DFT results

compound, case, method, remark, result
α-cristobalite SiO2(101) with 4.9 single silanols per nm², "C atom (in C4H13N2OZr; bonded to 3 H and N; C-N 1.45 Å) of the adsorbed product of the step O-Zr(NMe2)3* + H2O → O-Zr(NMe2)2(OH)* + HNMe2 (earlier: Zr(NMe2)4 binds at O-H and loses NMe2 as HNMe2), coverage 0.61 per nm²", PBEsol ΔSCF on r2SCAN+rVV10 geometries, not checked against measurements; the product may have lower forms, C 1s BE shift relative to the average over 8 C atoms with 3 H and one N neighbor in free Zr(NMe2)4 molecules 0.75 eV
hydroxyl-terminated α-Al2O3(0001) at a bridging OH coverage of 15.3 nm⁻², "C atom (in C6H14AlO2; bonded to 3 H and C; one of 4 alike) of the adsorbed product of the step O-H* + Al(OiPr)3 → O-Al(OiPr)2* + iPrOH, 0.73 nm⁻² coverage", PBEsol ΔSCF on r2SCAN+rVV10 geometries, not checked against measurements; the product may have lower forms, core-level C 1s binding-energy shift (relative to C bonded to 3 H and C in gaseous Al(OiPr)3) -1.48 eV
a-HfO2 (6.7 OH/nm²), "C atom (bonded to 3 H and Si; one of 3 alike) of intact adsorbed SiMe3(OH), 0.84 nm⁻² coverage", HSE06 ΔSCF on r2SCAN+rVV10 geometries, "not checked against measurements; one small patch, and a learned potential made the glass", core-level C 1s binding-energy shift (relative to C bonded to 3 H and Si in gaseous SiMe3(OH)) -1.00 eV
pristine β-Si3N4(0001), "C atom (bonded to N and 3 C; C-N 1.51 Å, C-C 1.52 to 1.53 Å) of intact adsorbed SiH2(NHtBu)2, 0.67 nm⁻² coverage", r2SCAN ΔSCF on r2SCAN+rVV10 geometries, "not checked against measurements; the surface is metastable, as it has a lower form; partly dissociated, with a bond stretched by over 18%; at best metastable, as a reacted form is lower", core-level C 1s binding-energy shift (relative to C bonded to N and 3 C in gaseous SiH2(NHtBu)2) 0.20 eV; initial-state part of the C 1s shift (relative to C bonded to N and 3 C in gaseous SiH2(NHtBu)2) 1.24 eV; final-state (screening) part of the C 1s shift (relative to C bonded to N and 3 C in gaseous SiH2(NHtBu)2) -1.04 eV
"Ru(0001), with a full layer of H in fcc hollows", "C atom (in C8H21HfO4; bonded to 2 H, O and C; C-O 1.45 Å, C-C 1.51 Å) of reacted Hf(OEt)4 (turned into C8H21HfO4 (with H from the slab, on Ru)), coverage 0.63 per nm²", RPBE ΔSCF on r2SCAN+rVV10 geometries, not checked against measurements; other products may be lower, "core-level C 1s binding-energy shift (relative to C bonded to 2 H, O and C in gaseous Hf(OEt)4, after adding the adsorbate-free surface's work function) -0.42 eV"
adsorbate-free Cu(111), "C atom (in C8H13Pt; bonded to 3 H and Pt; one of 2 alike) of the adsorbed product of the step Pt(MeCp)Me3 → Pt(MeCp)Me2* + Me*, 1.14 nm⁻² coverage", PBEsol ΔSCF on r2SCAN+rVV10 geometries, not checked against measurements; the product may have lower forms, C 1s XPS chemical shift vs. C bonded to 3 H and Pt in gas-phase (MeCp)PtMe3 (adsorbate-free surface work function added) -0.56 eV
"Ir(111), with a quarter layer of O in fcc hollows (2×2)", "C atom (bonded to 3 H and C; one of 2 alike) of intact adsorbed SiH3(NEt2), coverage 0.98 per nm²", r2SCAN ΔSCF on r2SCAN+rVV10 geometries, "not checked against measurements; at best metastable, as a reacted form is lower", "core-level C 1s binding-energy shift (relative to C bonded to 3 H and C in gaseous SiH3(NEt2), after adding the adsorbate-free surface's work function) -0.65 eV; initial-state part of the C 1s shift (relative to C bonded to 3 H and C in gaseous SiH3(NEt2), after adding the adsorbate-free surface's work function) 1.18 eV; final-state (screening) part of the C 1s shift (relative to C bonded to 3 H and C in gaseous SiH3(NEt2), after adding the adsorbate-free surface's work function) -1.83 eV"